RPBE//rev-vdW-DF2 predicts that the reaction Ir(EtCp)(cod)* → Ir(EtCp)* + cod* on Ir(111) (cod: 1,5-cyclooctadiene) (remark: this method puts whole depositions too far uphill) has a reaction energy with each species adsorbed separately of -0.98 eV. r2SCAN+rVV10 on rev-vdW-DF2 geometries gives an ordered monolayer of the alkyne C6H10 (R-C≡CH → RCC* + ½ H2, R = butyl) on bare (0001)-oriented cobalt surface (molecules packed at 3.81 per nm², 1 to a cell) (remark: not checked against measurements) an energy of reaction per attached molecule starting from the unfunctionalised substrate and the gas (negative if downhill) of -2.25 eV and a bare-substrate work function of 5.12 eV. transition-state theory on rev-vdW-DF2//r2SCAN+rVV10 gives the reaction Ru(tmm)(CO)2* + H2 → Ru(tmm)(CO)2(H2) (which leaves the surface) on AlN(0001), with NH2 on three in four of the top Al atoms and NH3 on the rest, carrying the product of Ru(tmm)(CO)3 → Ru(tmm)(CO)2* + CO (1.00 nm² supercell, gas pressure 10 Pa) (remark: not checked against measurements; the polar slab has an unscreened field; the precursor's own reaction is doubtful) an Arrhenius activation energy of the surface reaction starting from the adsorbed state at 250 °C of 0.77 eV, a log10 of the surface reaction rate constant relative to the adsorbed state, k in s⁻¹, T = 250 °C of 4.5, a log10 of the backward rate constant (s⁻¹) at 250 °C of 6.9 and a log10 of the fraction of impinging molecules that react at 250 °C of -7.8. HSE06 on r2SCAN geometries gives a Ga atom (bonded to 4 O; 3.50 Å from the defect) at an O vacancy holding one H (charge -1; as H on metal; the missing O was bonded to 1 In, 2 Ga and 1 Zn; nearest metals Ga at 1.8 Å, Ga at 2.1 Å, In at 2.3 Å, Zn at 2.4 Å and In at 3.7 Å) in InGaZnO<sub>4</sub> with an amorphous structure (remark: such values missed their lab check; a learned potential made the glass; metals trap two of the electrons, and in HSE06 such forms are almost never as stable as charge +1; the sign means little, as η is near 1) a quadrupole interaction constant C_Q of the ⁷¹Ga nucleus of 13.8 MHz. rev-vdW-DF2 gives the band of the Si-H stretch of SiH3 bonded to O (the lower in wavenumber of 2 such; one mode per cell) at the reacting site before the step O-SiH3* + H2O → O-SiH2(OH)* + H2 (earlier: SiH3(NiPr2) binds at O-H and loses NiPr2 as HNiPr2) on α-cristobalite SiO<sub>2</sub>(101) surface with 4.9 single silanol groups per nm² (A<sub>cell</sub> = 1.6 nm²) (remark: not checked against measurements) an out-of-plane IR intensity per cell of 0.3 km/mol. ωB97M-V//ωB97X-D3(BJ) predicts that gaseous Mg(SiH3)2 (name: bis(silyl)magnesium) has a Mg 3s weight in the excess-electron MO of the relaxed anion of 43 %, a Si 3p weight in the excess-electron MO of the relaxed anion of 16 %, a Si 3s weight in the excess-electron MO of the relaxed anion of 9 %, a H 1s weight in the excess-electron MO of the relaxed anion of 4 %, a proportion of the added electron's orbital lying outside the occupied shells of the free atoms at the optimized anion geometry of 29 % and a r.m.s. radius of the attached electron's orbital in the geometry-optimised anion of 2.7 Å. r2SCAN with semicore states gives a Ga atom (bonded to 5 O at 1.85 to 2.09 Å) in amorphous oxide with a metal composition of In:Ga:Zn = 10:1:1 (defect-free quenched configuration #4) (remark: such values missed their lab check; a learned potential made the glass) a quadrupole interaction constant C_Q of the ⁷¹Ga nucleus of 11.7 MHz. harmonic transition-state theory on rev-vdW-DF2 predicts that the bond scission of adsorbed MoH(CO)2 that gives Mo(CO)2* and H* on molybdenum (110) (remark: this method missed its lab check on barriers) has a log10 of the forward rate coefficient in s⁻¹ at 200 °C of 10.9, a log10 of the forward rate coefficient in s⁻¹ at 300 °C of 11.3, a log10 of the forward rate coefficient in s⁻¹ at 400 °C of 11.6 and a log10 of the backward rate constant in site⁻¹ s⁻¹ at 300 °C and unit coverages of 11.7. HSE06 predicts that niobium substituting for titanium (Nb<sub>Ti</sub>) in rutile O<sub>2</sub>Ti (remark: this method missed its lab check on levels) has a 300 K emission peak width (FWHM) for capture of a VBM hole by the 0 charge state of 0.70 eV. BEEF-vdW on rev-vdW-DF2 geometries gives an ordered monolayer of the thiol C11H24S (R-SH → RS* + H*, R = undecyl, H* on a surface anion) on bare (-111)-oriented monoclinic HfO<sub>2</sub> surface (remark: not checked against measurements; a small difference, which magnifies errors; at one density or more, protons moved, so the layer isn't quite the equation's product) a ΔE<sub>rxn</sub> per additional molecule for a coverage change from 2.29 to 4.58 nm⁻² (exothermic if negative) of -0.7 eV. HISS predicts that N on O's site in amorphous In-Ga-Zn oxide (In:Ga:Zn = 5:1:6) (at an O site originally bonded to Ga at 1.82 Å, In at 2.15 Å, In at 2.16 Å) (remark: a learned potential made the glass; not checked against measurements, and a related check on crystals missed; one site in one model; may include the glass's own relaxation) has an E<sub>CBM</sub> - E(1+/1-) of 0.51 eV and an E(1+/1-) - E<sub>VBM</sub> of 2.59 eV. HSE06 predicts that a gallium–nitrogen divacancy (V<sub>Ga</sub>–V<sub>N</sub>) in wurtzite GaN (space group P6<sub>3</sub>mc, #186) (M<sub>tot</sub> = 1 μ_B at q = +3, M<sub>tot</sub> = 2 μ_B at q = +2) (remark: the spin is unsure; may be a broken-symmetry spin state; such barriers missed their lab check, and real ones can be far lower) has a classical hole capture barrier at charge +2 from the configuration coordinate diagram of 0.09 eV and an E<sub>b</sub> (Marcus), hole capture, q = +2 of 0.08 eV. r2SCAN on r2SCAN+rVV10 geometries gives an N atom (bonded to N and O, and to Ta of the surface) of intact adsorbed N2O on uncovered, distorted (100) face of TaN in its cubic phase (coverage = 0.65/nm2) (remark: the thin slab distorts; the surface is metastable, as it has a lower form; at best metastable, as a reacted form is lower) a N Bader charge (ground state) of -0.28 e, a QTAIM charge of N in the presence of the core hole, including the hole's charge of -0.45 e and a Bader electrons gained by the adsorbate upon core-hole creation (overestimates the charge transfer) of 0.84. LAK on r2SCAN geometries predicts that InGaZnO<sub>4</sub> (R3m) doped with hafnium to 7.7×10²⁰ atoms/cm³ (6.25% of the indium sites) (crystal with Ga and Zn in separate layers, periodic array of neutral dopants, at the undoped r2SCAN lattice, site symmetry 3m, no spin-orbit coupling) (remark: not checked against measurements; another form is close in energy, and other methods may prefer it) has a v<sub>doped</sub>/v<sub>undoped</sub> (band velocity at the Fermi surface, supercell folding corrected) of 0.98, an unfolded spectral weight at the Fermi wave vector k<sub>F</sub> of 99 %, a proportion of the band's wavefunction weight on Hf sites at E = E<sub>F</sub> of 0.7 % and a projected weight of the undoped band on the atom to be replaced, at the Fermi surface of 1.8 %. rev-vdW-DF2//r2SCAN+rVV10 predicts that the reaction [C4H9S]* + ZrCl4 → Cl* + [C4H9S]ZrCl3* at a full inhibitor layer of butanethiol (bound by BuSH → C4H9S* + ½ H2; 5.6 per nm²), less one molecule per cell, on clean TiN(100) (slab cell with a surface area of 1.78 nm²) (remark: not checked against measurements; from a constrained structure, not a true saddle; its electronic state is in doubt; the reference layer relaxed to a lower form) has a surface reaction barrier starting from the adsorbed state of 1.22 eV. rev-vdW-DF2 gives the reaction HCl* → Cl* + H* on Ni/Si-terminated NiSi(111) precovered with 3.5 Cl per nm² (1.16 nm² cell) (remark: not checked against measurements; the layer rearranges into a higher form than its reference, and a lower one may exist) a reaction energy with each species adsorbed separately of -0.86 eV. HSE06//r2SCAN+rVV10 predicts that bixbyite-type Y<sub>2</sub>O<sub>3</sub>(111) prehydroxylated with 3.1 OH/nm² in bridge sites, after uptake of 3.1 HF/nm² (A = 1.94 nm² per surface cell) (remark: a rebuilt layer, which a real surface needn't reach) has a valence band maximum of the slab's upper half relative to vacuum of -5.87 eV and a LUMO level of the upper half of the slab relative to vacuum of -1.01 eV. rev-vdW-DF2 predicts that SiOC(CH<sub>3</sub>)(CHC(CH<sub>3</sub>)(O)) on the Si-terminated IrSi(011) surface (b < a < c) has a total net Bader charge summed over the adsorbate atoms of -0.37 e, an adsorption-induced work function change at a coverage of one adsorbate per 1.57 nm² of -0.23 eV and a highest harmonic vibrational frequency of the adsorbate of 3059 1/cm. ωB97X-D3(BJ) predicts that gaseous La(SMe)3⁻ (doublet, anion of: tris(methanethiolato)lanthanum) has a La Hirshfeld charge of 0.14 e, a Hirshfeld charge on each methanethiolato ligand of -0.38 e, a Hirshfeld spin density on La of 0.90 and a Hirshfeld spin population on each methanethiolato ligand of 0.03. PBEsol predicts that GaN (wurtzite), B content 4.17% of cation sites ((0001) film, +3% biaxial strain, one Ga<sub>46</sub>B<sub>2</sub>N<sub>48</sub> SQS) (remark: not checked against measurements) has a longitudinal acoustic velocity along c (open circuit) of 7.72 km s⁻¹. HSE06 predicts that substitutional Sc on the W site in freestanding 2H-WS<sub>2</sub> monolayer (remark: such sites, shapes and spins missed their lab check) has a spin magnetic moment per supercell, charge state +1 of 2 Bohr magnetons, a Sc–S bond length to the nearest neighbor (q = +1) of 2.51 Å, a net Bader charge of Sc in the +1 charge state of 1.73 e, a spin magnetic moment per supercell, charge state 0 of 1 Bohr magnetons, a Sc–S bond length to the nearest neighbor (q = 0) of 2.51 Å and a net Bader charge of Sc in the 0 charge state of 1.73 e. ωB97M-V//ωB97X-D3(BJ) gives the gas-phase dissociative electron attachment e⁻ + Si(OMe)2(OiPr) → Si(OMe)(OiPr)⁻ + OCH3 (remark: not checked against measurements) a thermochemical onset at 0 K of 2.92 eV. r2SCAN+rVV10 gives P-doped puckered SnS monolayer, P on the S sublattice, free-standing (remark: not checked against measurements) a formation energy when neutral (from black P and α-S) of 1.95 eV. DD-r2SCAN + one-dimensional multiphonon theory with HSE06 coupling gives platinum on a lattice site (Pt<sub>Ge</sub>) in diamond-cubic Ge (M<sub>tot</sub> = 0 μ_B at q = 0, M<sub>tot</sub> = 1 μ_B at q = -1) (remark: the spin is unsure; the carrier changes its orbital on the way; from an extrapolated curve; such values missed their lab check badly, and real capture can be far faster) a direct multiphonon electron capture cross-section at room temperature, charge state 0 of 6.5e-18 cm².